reaction 2 Ru(Me-amd)2(CO)2(g) + 3 SiH4(g) → Ru2Si3(s) + 4 CH3NCCH2(g) + 4 HCN(g) + 4 CO(g) + 12 H2(g), Me-amd: N,N'-dimethylacetamidinate / RPBE//rev-vdW-DF2 (remark: this method missed its lab check, putting depositions too far uphill) / electronic reaction energy ΔE_r 11.69 eV / ΔG_rxn (200 °C, each gas at 1 bar) -3.18 eV / ΔG_rxn (300 °C, each gas at 1 bar) -5.78 eV / ΔG_rxn (400 °C, each gas at 1 bar) -8.41 eV
HfSi2(s) formation via HfF4(g) + 8 SiH3Cl(g) → HfSi2(s) + 4 SiCl2(g) + 2 SiF2(g) + 12 H2(g) / RPBE//rev-vdW-DF2 (remark: this method missed its lab check, putting depositions too far uphill) / electronic reaction energy ΔE_r 8.22 eV / ΔG_rxn (200 °C, each gas at 1 bar) 2.42 eV / ΔG_rxn (300 °C, each gas at 1 bar) 1.35 eV / ΔG_rxn (400 °C, each gas at 1 bar) 0.26 eV
the reaction Mo(CH2CHCH2)Cp(CO)2(g) + 1/5 NH3(g) → Mo(s) + 13/5 CH2CCH2(g) + 1/5 HCN(g) + 2 CO(g) / RPBE//rev-vdW-DF2 (remark: this method missed its lab check, putting depositions too far uphill) / electronic reaction energy ΔE_r 4.95 eV / ΔG_rxn (200 °C, each gas at 1 bar) 1.70 eV / ΔG_rxn (300 °C, each gas at 1 bar) 1.10 eV / ΔG_rxn (400 °C, each gas at 1 bar) 0.50 eV
the reaction Ti(N(CH3)2)3Cp(g) + 25/8 SiH2I2(g) → TiSi(s) + SiI4(g) + 3 CH3NCH2(g) + 5/2 C2H4(g) + 9/8 SiI2(g) + 17/8 H2(g) / optB88-vdW//rev-vdW-DF2 (remark: this method missed its lab check, putting depositions too far uphill) / electronic reaction energy ΔE_r 5.69 eV / ΔG_rxn (200 °C, each gas at 1 bar) 1.43 eV / ΔG_rxn (300 °C, each gas at 1 bar) 0.62 eV / ΔG_rxn (400 °C, each gas at 1 bar) -0.20 eV